DFT results

Q: What does rev-vdW-DF2 give for CH3CHCH_ads on ruthenium (10-15)?
A: The Bader charge on the adsorbate (net) is -0.62 e, the ΔΦ_ads at an area of 1.35 nm² per adsorbate is -0.29 eV and the highest harmonic vibrational frequency of the adsorbate is 3009 cm⁻¹.

Q: What does r²SCAN + Boltzmann transport with a constant mean free path give for cubic HgTl [Pm-3m] (r2SCAN structure) (remark: this method missed its lab check)?
A: The 1/(e·abs(mean R_H)) at 295 K is 2.19 ×10²² cm⁻³ and the 295 K Hall mobility per nm of MFP is 3.16 cm²/Vs.

Task: estimate the transition-state theory on r²SCAN+rVV10 result for the reaction O-H* + MoO2Cl2 → O-MoO2Cl* + HCl at a full inhibitor layer of hexamethyldisilazane (bound by SiMe3(NHSiMe3) + H* → SiC3H9* + SiC3H11N; 2.7 per nm²), less one molecule per cell, on a-Al2O3 slab with 7.2 surface OH per nm² (1.11 nm² cell, gas at 10 Pa) (remark: not checked against measurements; one patch of a glass that a learned potential made; the slab has a lower form; with estimated vibrations).
Answer: activation energy for reaction out of the adsorbed state from the Arrhenius equation at 400 °C 1.18 eV, log10 of the frequency factor for reaction of the adsorbed molecule in s⁻¹ at 400 °C 13.2, log10 of the first-order rate constant for reaction of the adsorbed species, in s⁻¹, at 400 °C 4.4, common logarithm of the rate coefficient for the reverse process (per second) at 400 °C 8.7, E_a,des of the gaseous product at 400 °C (Arrhenius) 0.37 eV and log10 of the pre-exponential of the product desorption step in s⁻¹ at 400 °C 15.6

Task: estimate the r²SCAN-D4//ωB97X-D3(BJ) result for the gas-phase dissociative electron attachment e⁻ + 4-MeC6H4NH2 → C6H6N (SMILES Nc1cc[c]cc1) + CH3⁻ (parent molecule: 4-methylaniline) (remark: not checked against measurements).
Answer: thermochemical threshold E_th(0 K) 4.19 eV